First-principles data

ordered In$_{0.4}$Ga$_{0.6}$P (No. 5), Cd incorporated on the Ga sublattice (site 2 of 2), 11.1% Cd by r2SCAN -> lattice parameter a 12.69 Å, lattice parameter b 5.638 Å, cell length c 8.969 Å, mean dopant-site bond length (CN = 4) 2.528 Å, volume change per atom 1.443 %
Zr$_{3}$Fe (No. 123), Mn incorporated on the Fe sublattice, 1 in 8 by PBEsol+DMFT -> maximum PM-phase persistent d-shell moment 0.582 μB, instantaneous d-shell moment (maximum over sites) 1.910 μB
TaNiSi (No. 62) by r2SCAN -> lattice parameter a 6.181 Å, lattice parameter b 3.667 Å, cell length c 7.013 Å, mass density 11.19 g/cm³, ⟨d$_{NN}$⟩ 2.393 Å, smallest interatomic separation 2.277 Å
lithium niobite (LiNbO$_{2}$), Mn incorporated on the Li sublattice, 1 in 8 by LDA -> total spin moment per cell 4.013 μB, maximum site-projected spin moment 3.981 μB
Ir5Al6 (Immm) by PBEsol -> formation energy per atom -0.9 eV/atom
Y$_{3}$Pt (No. 62), (001)-oriented surface, 6.4 Å film by r2SCAN+rVV10 -> electron work function 3.4 eV
Mg2RhNiSb2 (Ibam), (010) surface, 12.4 Å film by HSE06 (remark: doubtful: it includes the strain energy of another functional's geometry) -> specific surface energy 0.7 J/m²
ZrCoC (No. 189), (10$\bar{1}$0)-oriented surface, 5.1 Å film by PBEsol -> electron work function 3.3 eV
Ti$_{6}$Co$_{5}$ (No. 65) by PBEsol -> electronic density of states near the Fermi level (within about 0.4 eV) 1.160 states/eV per atom
Ba3Sr3Sn2Te8 (Pm) by LAK (remark: doubtful: it includes the strain energy of another functional's geometry) -> formation energy per atom -1.5 eV/atom
Co$_{3}$Pt$_{4}$Ni (No. 139), (100)-oriented surface, 7.5 Å film by PBEsol -> specific surface energy 2.6 J/m²
Ti$_{5}$Ge (No. 65), (010)-oriented surface, 19.1 Å film by r2SCAN+SOC -> electronic density of states near the Fermi level (within about 0.2 eV) 1.326 states/eV per atom
2H-YCuO2 (P63/mmc), Mn substituting for Cu, 1 in 8 by HSEsol -> calculated largest energy gap near the Fermi level 1.423 eV, calculated E$_{LUMO}$ − E$_{HOMO}$ 1.402 eV, total spin moment per cell 4 μB, maximum site-projected spin moment 3.595 μB [experiment: undoped YCuO2 (phase not stated): optical gap = 3.5 eV]
InGa$_{4}$NAs$_{4}$ (No. 160), (11$\bar{2}$0)-oriented surface, 5.9 Å film by r2SCAN -> EA 4.4 eV
Sc$_{5}$Co$_{2}$Te (No. 69), Ta incorporated on the Sc sublattice (4-fold site), 1 in 20 by PBEsol -> electronic density of states near the Fermi level (within about 0.4 eV) 0.947 states/eV per atom
Cu8Li3Zn3 (C2/m) by r2SCAN+D3(BJ) (remark: doubtful: it includes the strain energy of another functional's geometry) -> Cu$_{4}$Zn$_{3}$–Cu$_{4}$Li$_{3}$ mixing energy (Immm endmembers as reference) -46.83 meV/atom